Computed values

FeMn2Ni [P4/mmm] was studied in MEAM (force field) (remark: without LO-TO splitting), where its highest phonon wavenumber at q = 0 (without LO–TO splitting) equals 289 cm^-1.

ZnSnO3 [C2/m] was studied in SevenNet-0 (machine-learned potential) (remark: without LO-TO splitting), where its highest phonon wavenumber at q = 0 (without LO–TO splitting) equals 631 cm^-1.

AlAs4Ga4Sb [Imm2] was studied in PET-OMat-S (machine-learned potential) (remark: without LO-TO splitting), where its highest phonon wavenumber at q = 0 (without LO–TO splitting) equals 358 cm^-1.

Within SevenNet-l3i5 (machine-learned potential), HfNTi [Pmn2_1] (remark: without LO-TO splitting) is found to have a highest phonon wavenumber at q = 0 (without LO–TO splitting) of 476 cm^-1.

Within PBE, As3Ga2In3P2 [R3m] (remark: without LO-TO splitting) is found to have a highest phonon wavenumber at q = 0 (without LO–TO splitting) of 335 cm^-1.

Pd2Se3Te [P2_1] was studied in PBEsol (remark: without LO-TO splitting), where its highest phonon wavenumber at q = 0 (without LO–TO splitting) equals 193 cm^-1.

Within PET-OMat-S+D3(BJ) (machine-learned potential), S2Se4Sn3 [C2/m] (remark: without LO-TO splitting) is found to have a highest phonon wavenumber at q = 0 (without LO–TO splitting) of 294 cm^-1.

Within r2SCAN+D3(BJ), N4NaScZn4 [P2/m] (remark: without LO-TO splitting) is found to have a highest phonon wavenumber at q = 0 (without LO–TO splitting) of 610 cm^-1.

FeNiB [Ima2] was studied in SevenNet-0 (machine-learned potential) (remark: without LO-TO splitting), where its highest phonon wavenumber at q = 0 (without LO–TO splitting) equals 544 cm^-1.

Within PET-OMat-S (machine-learned potential), AsGeMgP [R3m] (remark: without LO-TO splitting) is found to have a highest phonon wavenumber at q = 0 (without LO–TO splitting) of 333 cm^-1.

Within SevenNet-0 (machine-learned potential), GeSiW [I4mm] (remark: without LO-TO splitting) is found to have a highest phonon wavenumber at q = 0 (without LO–TO splitting) of 275 cm^-1.

ZrTiGeSi3 [C2] was studied in SevenNet-l3i5 (machine-learned potential) (remark: without LO-TO splitting), where its highest phonon wavenumber at q = 0 (without LO–TO splitting) equals 395 cm^-1.